First-principles data

At the RPBE ΔSCF on r2SCAN+rVV10 geometries level, a surface Cu atom (bonded to 9 Cu, and to N of the adsorbate; 0.1 Å above the adsorbate-free surface's top heavy atom; one of 2 alike) beside the adsorbed product of the step NH2* → NH* + H* (earlier: NH2 is adsorbed alone) on adsorbate-free Cu (111) facet (areal coverage of 1.14 per square nanometer) (remark: the product may have lower forms) shows a Cu 2p3/2 core-level binding energy (CLBE, Fermi-level reference, aligned to one measured peak) of 932.59 eV and a XPS chemical shift of Cu 2p3/2 from the substrate component of -0.22 eV.